Crystal; Space group; System; Method; Remark; Result
cubic Cu₃AgBr₄; P-43m; -; DFT-PBE; -; "hole effective mass m_h* harmonically averaged over directions 0.461 m0; G_Hill 9.30 GPa; VRH-averaged elastic modulus E 25.84 GPa; highest Gamma-point phonon wavenumber of the calculated cell 147.6 cm-1; mixing energy relative to AgBr and CuBr in the F-43m structure 8.514 meV/atom; Poisson's ratio (Hill) 0.390"
NbAl12; Im-3; -; DFT-PBE; -; N(E) within ~0.4 eV of E_F 0.462 states/eV per atom
tetragonal ThCo₂Sn₂; P4/nmm; (100) surface plane, slab thickness = 4.4 Å; DFT-PBEsol; -; "N(E) within ~0.2 eV of E_F 0.930 states/eV per atom; spin polarization near E_F -2.46 %; maximum site-projected spin moment 0.115 μ_B"
cubic Ba₂TiSnO₆; Fm-3m; neutral Sn vacancy (VSn), cell size N_atoms = 40; DFT-HSE06; doubtful; total spin moment per cell 4 μ_B
NiAs-type PdSb; -; (10-10) surface plane, slab thickness = 14.3 Å; MACE-MPA-0 (machine-learned potential); -; surface energy γ 0.58 J/m^2
Li2AgP; P63/mmc; (0001) surface, 15.3 Å film; DFT-r2SCAN; doubtful: it includes the strain energy of another functional's geometry; surface energy γ 0.51 J/m^2
monoclinic ZnPS₃; C2/m; free-standing 2D crystal, 2-layer; PBE+D3(BJ); -; ionization potential 6.00 eV
GeSi3O8; C2; neutral Si vacancy (site 2 of 2), 24-atom cell; HSE06@PBE; -; "computed max. energy gap near E_F 2.895 eV; computed gap between the highest occupied and lowest unoccupied levels 2.075 eV; total spin moment per cell 4 μ_B; maximum site-projected spin moment 0.580 μ_B"
trigonal CdZnO₂; P3m1; Sn-for-Cd substitution (SnCd) (site 2 of 3), 11.1% Sn doping; DFT-PBEsol; -; "unit cell dimension a 3.375 angstrom; cell length c 16.91 angstrom; average distance from the impurity site to the 4 nearest atoms 2.075 angstrom; ΔV_atom/V_atom 0.535 %"
trigonal AuInTe₂; P3m1; (11-20) surface plane, slab thickness = 4.5 Å; DFT-PBEsol; -; surface energy γ 0.17 J/m^2
orthorhombic AgCuAl₂; Imm2; (100) surface plane, slab thickness = 7.3 Å; DFT-PBE; -; electron work function 4.21 eV
trigonal SnGeSi₄; P3m1; (11-20) surface plane, H-terminated 6.1 Å slab; SCAN; doubtful: it includes the strain energy of another functional's geometry; E_surf with the bulk solid and H₂ molecules as reference states 0.128 J/m^2
orthorhombic TiPN₃; Amm2; C-for-N substitution (CN) (next to 1 P), 1 in every 18 substituted; SevenNet-0 (machine-learned potential); -; substitution energy 2.69 eV
rhombohedral Zn₅S₂Se₂Te; R3m; (11-20) surface plane, slab thickness = 7.9 Å; DFT-PBE; doubtful: it includes the strain energy of another functional's geometry; surface energy γ 0.30 J/m^2
NbNi3; Pmmn; Ta substituting for Nb, 1 in 8; DFT-PBEsol; -; "unit cell dimension a 4.194 angstrom; cell length b 5.047 angstrom; cell length c 4.497 angstrom; average distance from the impurity site to the 12 nearest atoms 2.574 angstrom; ΔV_atom/V_atom -0.009 %"
HfTiS4; P2/m; sheet, 1 layer; PBE+D3(BJ); -; hole effective mass m_h* harmonically averaged over directions 0.193 m0
Cd2Sb2Te5; P-3m1; neutral Sb vacancy, 36-atom cell; PBE+D3(BJ); -; "average outward movement of the atoms coordinating the defect site -0.087 angstrom; greatest distance moved by any host atom 0.327 angstrom"
tetragonal WP; I4₁md; neutral P vacancy (VP), cell size N_atoms = 36; DFT-PBEsol; -; N(E) within ~0.4 eV of E_F 0.499 states/eV per atom
orthorhombic FePdNi; Imm2; (010) surface plane, slab thickness = 3.5 Å; DFT-PBEsol; -; "N(E) within ~0.2 eV of E_F 1.321 states/eV per atom; spin polarization near E_F -76.26 %; maximum site-projected spin moment 3.034 μ_B"
V4Co2Ni2SiGe3; Fmm2; -; BLYP; doubtful; "N(E) within ~0.4 eV of E_F 0.695 states/eV per atom; spin polarization near E_F 64.67 %"
W3Te2Se4; -; sheet; DFT-PBE; -; average two-dimensional elastic modulus E_2D 104.3 N/m
CuYOS; R3m; (11-20) surface, 11.4 Å film; DFT-PBEsol; -; computed minimum vertical band gap 1.517 eV
orthorhombic W₃MoGeSi₇; Pmm2; neutral Ge-on-W antisite defect (GeW) (next to 1 Ge and 9 Si), 24-atom host supercell, chemical potentials taken from the elemental phases; DFT-r2SCAN; -; formation energy 5.84 eV
rhombohedral CdZnGe₂O₆; R3; neutral Zn vacancy (VZn), cell size N_atoms = 40; SCAN; -; "total spin moment per cell 2 μ_B; maximum site-projected spin moment 0.099 μ_B"